First-principles data

Li in an interstitial position in ordered Mg0.5Zn0.5Se [P-4m2] (an ordered alloy) was studied in HSE06 + a hydrogenic model with r²SCAN's band mass (remark: a lower state may be missing; the host's gap may be too narrow; this method missed its lab check), where its (0/+) donor level above the valence band equals 2.90 eV and its (0/+) donor level below the conduction band equals 0.04 eV.
Within r2SCAN, an oxygen divacancy in α-quartz SiO2 (net spin 1 μB at charge +1 and 0 μB at charge 0, in a metastable form at charge +1) (remark: one charge is never the lowest (negative U); this method missed its lab check) is found to have a (0/+) donor level above the valence band of 0.84 eV and a (0/+) donor level below the conduction band of 5.76 eV.
an added Sc atom in organosilicate glass (SiCOH), methyl-to-silicon ratio 2:3 (mean over cells' lowest sites) was studied in PBEsol on r²SCAN geometries (remark: not checked against measurements; the glass is a bond-switching model), where its (+/2+) double donor level above the valence band equals 1.38 eV and its (0/+) donor level above the valence band equals 4.35 eV.
The complex formed by Mg on the Al site and Zn on the Al site in w-AlN (in its lowest form at each charge) was studied in r2SCAN (remark: not checked against measurements), where its (-/0) acceptor level above the valence band equals 0.35 eV, its pressure coefficient of ε(0/-1) − EV equals 1 meV/GPa and its ∂(E_CBM − ε(0/-1))/∂P equals 41 meV/GPa.
Within PBEsol on r²SCAN geometries, a single interstitial Rh atom in a-CaMgSi2O6 (mean over cells' lowest sites) (remark: not checked against measurements; a learned potential made the glass; this method may prefer other sites) is found to have a (+/2+) double donor level above the valence band of 1.85 eV and a (0/+) donor level above the valence band of 2.21 eV.
Within HISS, Sc on Si's site next to a vacancy of Si in 4H-SiC [P63mc] (on the hexagonal site of Si and the quasi-cubic site of Si, net spin 3 μB at charge -2 and 2 μB at charge -3) (remark: the same atoms are lower as another defect; the spin is unsure; the pair isn't bound at some charges; this method missed its lab check) is found to have a (3-/2-) triple acceptor level above the valence band of 2.99 eV and a (3-/2-) triple acceptor level below the conduction band of 0.69 eV.
Within HISS, Sc on Hf's site next to a vacancy of O in HfZrO4 [Pc] (on the O site with 2 Hf + 2 Zr neighbours at a mean 2.19 Å, net spin 1 μB at charge 0 and 0 μB at charge -1, in a metastable form at charge 0) (remark: this method missed its lab check) is found to have a (-/0) acceptor level above the valence band of 4.76 eV and a (-/0) acceptor level below the conduction band of 1.74 eV.
Co adatom on freestanding monolayer 1T-HfS2 was studied in r²SCAN+rVV10 (remark: a shallow level, mostly set by the cell's size; depends on the cell's size; such values missed their lab check), where its (0/+) donor level above the valence band equals 1.29 eV, its (0/+) donor level below the conduction band equals 0.34 eV and its ε(+1/0) vs. vacuum equals -5.42 eV.
A Rh substitutional in diamond-cubic Ge [Fd-3m] (in its lowest form at each charge) was studied in DD-r²SCAN (remark: the spin is unsure), where its (-/0) acceptor level above the valence band equals 0.48 eV, its pressure coefficient of ε(0/-1) − EV equals -3 meV/GPa and its ∂(E_CBM − ε(0/-1))/∂P equals 52 meV/GPa.
Ir on the Zn site in ordered ZnSe0.25S0.75 [P-43m] (an ordered alloy) was studied in DD-RSH-CAM (remark: spin-orbit coupling matters here, and is left out; less sure for a partly filled d or f shell), where its (+/2+) double donor level above the valence band equals 0.52 eV, its (+/2+) double donor level below the conduction band equals 3.18 eV, its (0/+) donor level above the valence band equals 1.12 eV, its (0/+) donor level below the conduction band equals 2.59 eV, its (-/0) acceptor level above the valence band equals 2.84 eV and its (-/0) acceptor level below the conduction band equals 0.87 eV.
Na in an interstitial position in ordered AlSb0.5As0.5 [P-4m2] (an ordered alloy) was studied in HSE06 + a hydrogenic model with r²SCAN's band mass (remark: a lower state may be missing; spin-orbit coupling matters here, and is left out; this method missed its lab check), where its (0/+) donor level above the valence band equals 1.32 eV and its (0/+) donor level below the conduction band equals 0.02 eV.
The complex formed by Nb on the Zr site and a Zr-site vacancy in baddeleyite (ZrO2) (in its lowest form at each charge) was studied in HSE06 (remark: its two charges lie on unlike sites or axes; not checked against measurements), where its (4-/3-) transition level above the valence band equals 4.71 eV, its pressure coefficient of ε(-3/-4) − EV equals 28 meV/GPa and its ∂(E_CBM − ε(-3/-4))/∂P equals -31 meV/GPa.
Si_Se in free-standing monolayer 1T-SnSe2 was studied in r²SCAN+rVV10 (remark: the same atoms are lower as another defect; such values missed their lab check), where its (+/2+) double donor level above the valence band equals 0.23 eV, its (+/2+) double donor level below the conduction band equals 0.87 eV and its ε(+2/+1) vs. vacuum equals -6.11 eV.
Interstitial Mo in rhombohedral BaTiO3 [R3m] was studied in HSE06 (remark: a lower state may be missing; less sure for a partly filled d or f shell; the host's gap is unsure; this method missed its lab check), where its (+/2+) double donor level above the valence band equals 3.16 eV, its (+/2+) double donor level below the conduction band equals 1.00 eV, its (-/+) transition level above the valence band equals 3.70 eV and its (-/+) transition level below the conduction band equals 0.46 eV.
The complex formed by Te on the As site and H in an interstitial position in cubic GaAs (in its lowest form at each charge) was studied in HSE06 (remark: the pair may not be bound), where its (0/2+) transition level above the valence band equals 0.34 eV, its pressure coefficient of ε(+2/0) − EV equals -39 meV/GPa and its ∂(E_CBM − ε(+2/0))/∂P equals 157 meV/GPa.
Ni on the Ti site in tetragonal PbTiO3 was studied in DD-RSH-CAM (remark: less sure for a partly filled d or f shell; a lower state may be missing; this method missed its lab check), where its (3-/2-) triple acceptor level above the valence band equals 3.00 eV and its (3-/2-) triple acceptor level below the conduction band equals 0.86 eV.
Si on Al's site next to interstitial H in α-Al2O3 [R-3c] (net spin 0 μB at charge +2 and 1 μB at charge +1) was studied in r2SCAN (remark: it has rearranged away from the named sites; one charge is never the lowest (negative U); the pair isn't bound at some charges; this method missed its lab check), where its (+/2+) double donor level above the valence band equals 4.84 eV and its (+/2+) double donor level below the conduction band equals 2.31 eV.
Vanadium on the Al site in rhombohedral perovskite LaAlO3 (net spin 2 μB at charge 0 and 3 μB at charge -1) was studied in HSE06, where its (-/0) acceptor level above the valence band equals 4.31 eV and its (-/0) acceptor level below the conduction band equals 1.16 eV.
Vanadium on the Sb site in stibnite Sb2S3 (on the 4c site with 5 S neighbours at a mean 2.70 Å) was studied in HSE06 (remark: less sure for a partly filled d or f shell; this method missed its lab check), where its (0/+) donor level above the valence band equals 0.45 eV, its (0/+) donor level below the conduction band equals 1.39 eV, its (-/0) acceptor level above the valence band equals 0.93 eV and its (-/0) acceptor level below the conduction band equals 0.91 eV.
V_S–Se_S vacancy–substitution complex, coplanar, in isolated monolayer 2H-MoS2 was studied in dielectric-dependent range-separated hybrid r²SCAN (remark: a charge is only barely stable; such values missed their lab check), where its (0/+) donor level above the valence band equals 0.12 eV, its (0/+) donor level below the conduction band equals 2.64 eV and its ε(+1/0) vs. vacuum equals -6.54 eV.
Within r²SCAN+rVV10 with HSE06 band edges, B on the As site in ordered AlSb0.75As0.25 [P-43m] (an ordered alloy) (remark: spin-orbit coupling matters here, and is left out; a charge may not be stable) is found to have a (2-/-) double acceptor level above the valence band of 0.39 eV and a (2-/-) double acceptor level below the conduction band of 1.03 eV.
Within r²SCAN+rVV10 with HSE06 band edges, P on Se's site in rhombohedral Bi2Se3 [R-3m] (on the 6c site with 3 Bi neighbours at a mean 2.85 Å) (remark: spin-orbit coupling matters here, and is left out; a charge may not be stable; an unsure finite-size correction; this method missed its lab check) is found to have a (-/5+) transition level above the valence band of 0.16 eV and a (-/5+) transition level below the conduction band of 0.65 eV.
Within DD-r²SCAN, the complex formed by an Au substitutional and Na in an interstitial position in Si-I (in its lowest form at each charge) (remark: the spin is unsure) is found to have a (0/+) donor level above the valence band of 0.30 eV, a pressure coefficient of ε(+1/0) − EV of -5 meV/GPa and a ∂(E_CBM − ε(+1/0))/∂P of -12 meV/GPa.
Within HSE06, the complex formed by Li on the Ga site and Ti on the Ga site in monoclinic Ga2O3 (in its lowest form at each charge) (remark: not checked against measurements) is found to have a (0/+) donor level above the valence band of 1.02 eV, a pressure coefficient of ε(+1/0) − EV of -11 meV/GPa and a ∂(E_CBM − ε(+1/0))/∂P of 58 meV/GPa.
Within DD-RSH-CAM, Br on the P site in ordered In0.5Al0.5P [P-4m2] is found to have a (0/2+) transition level above the valence band of 1.60 eV and a (0/2+) transition level below the conduction band of 0.78 eV.
Ni on Cd's site in zinc-blende CdTe [F-43m] (net spin 2 μB at charge 0 and 1 μB at charge -1) was studied in HSE06, where its (-/0) acceptor level above the valence band equals 1.11 eV and its (-/0) acceptor level below the conduction band equals 0.40 eV. In the lab, CdTe (F-43m) shows a defect level below the conduction band of 0.92 eV (for Ni, deep acceptor, Cd site).
Within DD-RSH-CAM, Co in an interstitial position in Dy2O3 [Ia-3] (remark: a lower state may be missing; less sure for a partly filled d or f shell; the host's gap may be too wide; this method missed its lab check) is found to have a (2+/3+) triple donor level above the valence band of 1.13 eV, a (2+/3+) triple donor level below the conduction band of 5.60 eV, a (+/2+) double donor level above the valence band of 4.58 eV and a (+/2+) double donor level below the conduction band of 2.15 eV.
Within DD-RSH-CAM, interstitial C in γ-InSe [R3m] (remark: a lower state may be missing; this method missed its lab check) is found to have a (0/+) donor level above the valence band of 0.17 eV, a (-/0) acceptor level above the valence band of 0.75 eV and a (-/0) acceptor level below the conduction band of 0.69 eV.
Within HSE06, Rh on the Nb site in ζ-Nb2O5 (remark: less sure for a partly filled d or f shell; the host's gap is unsure) is found to have a (0/+) donor level above the valence band of 1.10 eV and a (0/+) donor level below the conduction band of 2.99 eV.
The complex formed by Li on the Ga site and Sc on the Ga site in hexagonal GaN (net spin 2 μB at charge 0 and 1 μB at charge -1) was studied in r2SCAN (remark: the spin is unsure; this method missed its lab check), where its (-/0) acceptor level above the valence band equals 0.26 eV and its (-/0) acceptor level below the conduction band equals 2.10 eV.
Pd in an interstitial position in zincblende ZnSe [F-43m] was studied in DD-RSH-CAM (remark: a lower state may be missing; less sure for a partly filled d or f shell; this method missed its lab check), where its (0/+) donor level above the valence band equals 1.30 eV and its (0/+) donor level below the conduction band equals 1.78 eV.
Mo in an interstitial position in luzonite Ga0.75Al0.25As [P-43m] (an ordered alloy) was studied in DD-RSH-CAM (remark: a lower state may be missing; less sure for a partly filled d or f shell; this method missed its lab check), where its (+/2+) double donor level above the valence band equals 0.47 eV, its (+/2+) double donor level below the conduction band equals 1.42 eV, its (0/+) donor level above the valence band equals 0.94 eV and its (0/+) donor level below the conduction band equals 0.95 eV.